Simulation summary

transition-state theory on r2SCAN+rVV10 (no better than guessing on published processes) gives the initial uptake of Mo(CO)6 with no inhibitor on bare CoSi2(111), ending in a Si-Co-Si trilayer versus amorphous SiO2 with 4.1 OH per nm² (gas-phase precursor at a pressure of 10 Pa) (remark: this method missed its lab check on sticking probabilities; first steps on ideal surfaces, not a film's selectivity; one patch of a glass that a learned potential made; the slab has a lower form; this approach missed its lab check on selectivity; uptake on CoSi2(111) is rough) a log₁₀(r(CoSi2(111))/r(SiO2)), T = 150 °C of 9.8.